Calculated properties

Formula & Method & Remark & Result \\
\hline
CaO$_{2}$H$_{2}$(0001) [P$\bar{3}$m1]/magnesium iodide (0001) [P$\bar{3}$m1] interface & r2SCAN+rVV10 with HSE06 band edges & - & valence band offset of CaO$_{2}$H$_{2}$ with respect to MgI$_{2}$ 0.779 eV; conduction band offset of CaO$_{2}$H$_{2}$ with respect to MgI$_{2}$ 2.78 eV \\
R-3m Sr3V2O8(01-12) on I-42d CuInS2(110) & r2SCAN+rVV10 with HSE06 band edges & - & valence band offset of Sr$_{3}$V$_{2}$O$_{8}$ with respect to CuInS$_{2}$ -2.93 eV; conduction band offset of Sr$_{3}$V$_{2}$O$_{8}$ with respect to CuInS$_{2}$ 1.11 eV \\
aluminum phosphide (110) [F$\bar{4}$3m]/boron arsenide (110) [F$\bar{4}$3m] interface & r2SCAN+rVV10 with HSE06 band edges & - & valence band offset of AlP with respect to BAs -1.10 eV; conduction band offset of AlP with respect to BAs -0.591 eV \\
P-4m2 InGaSb2(100) [zincblende (110)] on Fd-3m Si(110) & r2SCAN+rVV10 with HSE06 band edges & - & valence band offset of InGaSb$_{2}$ with respect to Si 0.364 eV; conduction band offset of InGaSb$_{2}$ with respect to Si -0.639 eV \\
barium peroxide (001) [I4/mmm]/cadmium oxide (100) [Fm$\bar{3}$m] interface & r2SCAN+rVV10 with HSE06 band edges & - & valence band offset of BaO$_{2}$ with respect to CdO -0.199 eV; conduction band offset of BaO$_{2}$ with respect to CdO 2.78 eV \\
Pm-3m SrTiO3(110) on F-43m SiC(110) & r2SCAN+rVV10 with HSE06 band edges & - & valence band offset of SrTiO$_{3}$ with respect to SiC -2.21 eV; conduction band offset of SrTiO$_{3}$ with respect to SiC -1.10 eV \\
I-42m Ag2BaGeS4(100) on R-3m NaTmS2(0001) & r2SCAN+rVV10 with HSE06 band edges & 4f levels left out & valence band offset of Ag$_{2}$BaGeS$_{4}$ with respect to NaTmS$_{2}$ -0.763 eV; conduction band offset of Ag$_{2}$BaGeS$_{4}$ with respect to NaTmS$_{2}$ -2.30 eV \\
magnesium silicon nitride (120) [Pna2$_{1}$]/bismuth tantalate (100) [Pnna] interface, lattice match 2 & r2SCAN+rVV10 with HSE06 band edges & - & valence band offset of MgSiN$_{2}$ with respect to BiTaO$_{4}$ 1.30 eV; conduction band offset of MgSiN$_{2}$ with respect to BiTaO$_{4}$ 2.67 eV \\
P-3m1 PtS2(0001) on Pna21 ZnCl2(010) & r2SCAN+rVV10 with HSE06 band edges & - & valence band offset of PtS$_{2}$ with respect to ZnCl$_{2}$ 2.09 eV; conduction band offset of PtS$_{2}$ with respect to ZnCl$_{2}$ -2.28 eV \\
praseodymium(III) oxide (100) [Ia$\bar{3}$]/sodium fluoride (100) [Fm$\bar{3}$m] interface & r2SCAN+rVV10 with HSE06 band edges & 4f levels left out & valence band offset of Pr$_{2}$O$_{3}$ with respect to NaF 3.05 eV; conduction band offset of Pr$_{2}$O$_{3}$ with respect to NaF -0.741 eV \\
gallium nitride (111)A [F$\bar{4}$3m]/molybdenum ditelluride (0001) [P6$_{3}$/mmc] interface, lattice match 2 & r2SCAN+rVV10 with HSE06 band edges & - & valence band offset of GaN with respect to MoTe$_{2}$ -1.98 eV; conduction band offset of GaN with respect to MoTe$_{2}$ -0.186 eV \\
platinum diphosphide (100) [Pa$\bar{3}$]/Ba$_{2}$ZnN$_{2}$(001) [I4/mmm] interface & r2SCAN+rVV10 with HSE06 band edges & - & valence band offset of PtP$_{2}$ with respect to Ba$_{2}$ZnN$_{2}$ 0.00276 eV; conduction band offset of PtP$_{2}$ with respect to Ba$_{2}$ZnN$_{2}$ 0.576 eV \\
silver thiophosphate (010) [Pmn2$_{1}$]/copper gallium diselenide (101) [I$\bar{4}$2d] interface & r2SCAN+rVV10 with HSE06 band edges & - & valence band offset of Ag$_{3}$PS$_{4}$ with respect to CuGaSe$_{2}$ -0.517 eV; conduction band offset of Ag$_{3}$PS$_{4}$ with respect to CuGaSe$_{2}$ 0.415 eV \\
strontium fluoride (110) [Fm$\bar{3}$m]/silica(01$\bar{1}$1) [P3$_{2}$21] interface & r2SCAN+rVV10 with HSE06 band edges & - & valence band offset of SrF$_{2}$ with respect to SiO$_{2}$ 0.839 eV; conduction band offset of SrF$_{2}$ with respect to SiO$_{2}$ 2.05 eV \\
silicon(110) [Fd$\bar{3}$m]/copper gallium diselenide (110) [I$\bar{4}$2d] interface & r2SCAN+rVV10 with HSE06 band edges & - & valence band offset of Si with respect to CuGaSe$_{2}$ 0.191 eV; conduction band offset of Si with respect to CuGaSe$_{2}$ -0.0574 eV \\
boron phosphate (100) [I$\bar{4}$]/InGaSb$_{2}$(100) [P$\bar{4}$m2] [zincblende (110)] interface & r2SCAN+rVV10 with HSE06 band edges & - & valence band offset of BPO$_{4}$ with respect to InGaSb$_{2}$ -5.16 eV; conduction band offset of BPO$_{4}$ with respect to InGaSb$_{2}$ 4.36 eV \\
P21/c Sr2B2O5(001) on Fm-3m CaF2(110) & r2SCAN+rVV10 with HSE06 band edges & - & valence band offset of Sr$_{2}$B$_{2}$O$_{5}$ with respect to CaF$_{2}$ 2.83 eV; conduction band offset of Sr$_{2}$B$_{2}$O$_{5}$ with respect to CaF$_{2}$ -0.491 eV \\
Ia-3 Gd2O3(110) on P31c Si3N4(10-10) & r2SCAN+rVV10 with HSE06 band edges & 4f levels left out & valence band offset of Gd$_{2}$O$_{3}$ with respect to Si$_{3}$N$_{4}$ -1.76 eV; conduction band offset of Gd$_{2}$O$_{3}$ with respect to Si$_{3}$N$_{4}$ -2.51 eV \\
strontium sulfide (100) [Fm$\bar{3}$m]/sodium selenide (111) [Fm$\bar{3}$m] interface & r2SCAN+rVV10 with HSE06 band edges & - & valence band offset of SrS with respect to Na$_{2}$Se -0.134 eV; conduction band offset of SrS with respect to Na$_{2}$Se 0.335 eV \\
R-3m Sb2Te3(0001) on Fm-3m BaF2(111) & r2SCAN+rVV10 with HSE06 band edges & - & valence band offset of Sb$_{2}$Te$_{3}$ with respect to BaF$_{2}$ 4.26 eV; conduction band offset of Sb$_{2}$Te$_{3}$ with respect to BaF$_{2}$ -4.37 eV \\
P42/mnm GeO2(100) on C2/m Ga2O3(100), fit 2 & r2SCAN+rVV10 with HSE06 band edges & - & valence band offset of GeO$_{2}$ with respect to Ga$_{2}$O$_{3}$ -0.216 eV; conduction band offset of GeO$_{2}$ with respect to Ga$_{2}$O$_{3}$ -0.634 eV \\
aluminum arsenide (110) [F$\bar{4}$3m]/cesium hexachloroplatinate (110) [Fm$\bar{3}$m] interface & r2SCAN+rVV10 with HSE06 band edges & - & valence band offset of AlAs with respect to Cs$_{2}$PtCl$_{6}$ 1.21 eV; conduction band offset of AlAs with respect to Cs$_{2}$PtCl$_{6}$ 0.0390 eV \\
SnF$_{3}$(100) [Fm$\bar{3}$m]/YCuS$_{2}$(100) [Pnma] interface & r2SCAN+rVV10 with HSE06 band edges & - & valence band offset of SnF$_{3}$ with respect to YCuS$_{2}$ -1.84 eV; conduction band offset of SnF$_{3}$ with respect to YCuS$_{2}$ -0.523 eV \\
copper gallium telluride (110) [I$\bar{4}$2d]/magnesium fluoride (101) [P4$_{2}$/mnm] interface & r2SCAN+rVV10 with HSE06 band edges & - & valence band offset of CuGaTe$_{2}$ with respect to MgF$_{2}$ 5.50 eV; conduction band offset of CuGaTe$_{2}$ with respect to MgF$_{2}$ -2.93 eV \\
AgCu$_{2}$PS$_{4}$(010) [Pmn2$_{1}$]/bismuth vanadate (110) [C2/c] interface & r2SCAN+rVV10 with HSE06 band edges & - & valence band offset of AgCu$_{2}$PS$_{4}$ with respect to BiVO$_{4}$ 1.24 eV; conduction band offset of AgCu$_{2}$PS$_{4}$ with respect to BiVO$_{4}$ 0.593 eV \\
zinc metatitanate (0001) [R$\bar{3}$]/molybdenum disulfide (0001) [R3m] interface & r2SCAN+rVV10 with HSE06 band edges & - & valence band offset of ZnTiO$_{3}$ with respect to MoS$_{2}$ -0.568 eV; conduction band offset of ZnTiO$_{3}$ with respect to MoS$_{2}$ 2.78 eV \\
barium oxide (100) [Fm$\bar{3}$m]/platinum(II) sulfide (110) [P4$_{2}$/mmc] interface & r2SCAN+rVV10 with HSE06 band edges & - & valence band offset of BaO with respect to PtS -0.464 eV; conduction band offset of BaO with respect to PtS 1.20 eV \\
gallium selenide (0001) [P6$_{3}$/mmc]/tungsten diselenide (0001) [P6$_{3}$/mmc] interface & r2SCAN+rVV10 with HSE06 band edges & - & valence band offset of GaSe with respect to WSe$_{2}$ -0.356 eV; conduction band offset of GaSe with respect to WSe$_{2}$ 0.0225 eV \\
lead sulfide (110) [Fm$\bar{3}$m]/CsAuCl$_{3}$(100) [I4/mmm] interface, lattice match 2 & r2SCAN+rVV10 with HSE06 band edges & - & valence band offset of PbS with respect to CsAuCl$_{3}$ 0.916 eV; conduction band offset of PbS with respect to CsAuCl$_{3}$ 0.520 eV \\
Pm-3m KHgF3(110) on Fd-3m La2Hf2O7(110) & r2SCAN+rVV10 with HSE06 band edges & - & valence band offset of KHgF$_{3}$ with respect to La$_{2}$Hf$_{2}$O$_{7}$ -0.559 eV; conduction band offset of KHgF$_{3}$ with respect to La$_{2}$Hf$_{2}$O$_{7}$ -4.30 eV \\
Ia-3 In2O3(100) on Ibam Ba2ZnSb2(010) & r2SCAN+rVV10 with HSE06 band edges & - & valence band offset of In$_{2}$O$_{3}$ with respect to Ba$_{2}$ZnSb$_{2}$ -3.25 eV; conduction band offset of In$_{2}$O$_{3}$ with respect to Ba$_{2}$ZnSb$_{2}$ -1.26 eV \\
R-3 CaPtF6(01-12) on C2/c Nb2O5(100) & r2SCAN+rVV10 with HSE06 band edges & - & valence band offset of CaPtF$_{6}$ with respect to Nb$_{2}$O$_{5}$ -0.267 eV; conduction band offset of CaPtF$_{6}$ with respect to Nb$_{2}$O$_{5}$ 0.273 eV \\